Calculated properties

We ran HSE03 on cubic Al3Ti (+0.5% (001) biaxial strain) and found that its lowest zone-centre optic mode frequency (negative when imaginary) is 261.4 cm^-1. When In4PAs2Sb in #115 is calculated with MS-B86bl, the V/N is 30 Å3/atom. When Al4InP3As2 in #119 is calculated with B1WC, the computed energy gap is 2.0 eV. When Sr2Fe2MnCoSi4 in C222 is calculated with GGA-PBEsol, the V/N is 16 Å3/atom. When Pb2SbI in #166 is calculated with GGA-PBEsol, the V/N is 35 Å3/atom. We ran HSE12 on Li2KSb in #225 (remark: without LO-TO splitting) and found that its highest Γ-point phonon frequency is 250 cm^-1. We ran PET-OMAD-S (machine-learned potential) on SnCa3Sr3S8 in #166 ([11-20] axis strained uniaxially by -1.5%) and found that its V/N is 25 Å3/atom. When Ni2SnGe3 in Pn-3m is calculated with r²SCAN, the ρ is 7.588 g cm⁻³, the average nearest-neighbor distance is 2.527 angstrom, the a is 5.835 angstrom, the mean interatomic distance between tin and its 4 nearest neighbouring atoms is 2.527 angstrom and the mean interatomic distance between germanium and its 4 nearest neighbouring atoms is 2.527 angstrom. We ran evGW0@r2SCAN on ScRbGeCl6 in #149 and found that its computed energy gap is 6.3 eV. When KHSe in R3m is calculated with optPBE-vdW, the Debye temperature Θ_D from the average sound velocity is 171.8 K. We ran r²SCAN on Al5RhTi in #123 and found that its room-temperature resistivity is 15 μΩ-cm. We ran GGA-PBEsol on V2CdZnCu2O8 in #12 (+4.5% equibiaxial strain in (001), other strain components zero) (remark: doubtful: two programs disagree under PBEsol) and found that its half-trace of the in-plane stress tensor (compression negative) is 8.353 GPa.